Computed values

Formula & System & Theory & Remark & Lattice thermal conductivity at 300 K (perpendicular to c) [W/(m K)] & Lattice thermal conductivity at 300 K (along c) [W/(m K)] \\
\hline
4H-carborundum & Sc$_{C}$, 4H crystal, +1 charged defects at 1E20 cm^-3, Sc relaxes away from the C h-site, interstitial-like with an adjacent vacancy, no scattering by free electrons or holes & PBEsol (partly with r2SCAN force constants) + T-matrix and Boltzmann transport & the same calculation in r2SCAN missed its lab check on dopants that give free carriers; the defect's scattering is probably a little low; from a small supercell, whose images affect the defect strongly & 168 & 155 \\